compound & symmetry & case & theory & remark & result \\
\hline
face-centered cubic Rh & - & vacancy-mediated rhenium diffusion on the rhodium sublattice, path: the lowest for long-range travel & GGA-PBEsol & a rival form or path lies close; this method missed its lab check & migration volume (positive if pressure raises the barrier) 2.5 Å³; slope of the migration barrier with tensile biaxial strain in the (111) plane (minimum over orientations) -83 meV/%; slope of the migration barrier with tensile biaxial strain in the (111) plane (maximum over orientations) -53 meV/%; slope of the migration barrier with tensile strain under uniaxial stress along [100] (minimum over orientations) -124 meV/%; slope of the migration barrier with tensile strain under uniaxial stress along [100] (maximum over orientations) 35 meV/% \\
YAu & Cmcm, orthorhombic & axes a < c < b & RPBE + Boltzmann transport with electron-phonon scattering & the same calculation in r2SCAN missed its lab check & phonon-limited resistivity at 295 K (along a) 25.9 μΩ cm; phonon-limited resistivity at 295 K (along b) 36.8 μΩ cm; phonon-limited resistivity at 295 K (along c) 28.1 μΩ cm; phonon-limited resistivity at 295 K (from the conductivity's mean over directions) 29.6 μΩ cm; electron mean free path at 295 K, as ρλ over the phonon-limited resistivity 5.27 nm \\
Cl-terminated Ge(001)-(2×1) & - & reaction H2(g) + Cl* → H* + HCl(g) (exchange with a surface group; the two bonds swap partners) at a surface Ge atom, 2.56 nm² cell & HSE06-D3(BJ)//r2SCAN+rVV10 & not checked against measurements & adsorption energy before reaction (negative if bound) -0.05 eV; reaction energy (from the separated reactants to the separated products) 0.52 eV; reaction energy (from the separated reactants to the adsorbed products, before desorption) 0.39 eV; desorption energy of the gaseous product 0.13 eV \\
reaction Ru(EtCp)2* → Ru(cyclo[C(CHCH3)CHCHCHCH])(EtCp)* + H* on Ru(0001) precovered with 3.8 NH per nm² & - & 1.59 nm² cell & harmonic transition-state theory on r2SCAN+rVV10//rev-vdW-DF2 & the same calculation in rev-vdW-DF2 missed its lab check on clean surfaces' barriers; any barrier to entering the layer is left out; may be too fast, as any rise to the separated fragments isn't counted & log10 of the reaction probability per collision from the gas (300 °C, if the layer doesn't block it) 0.0 \\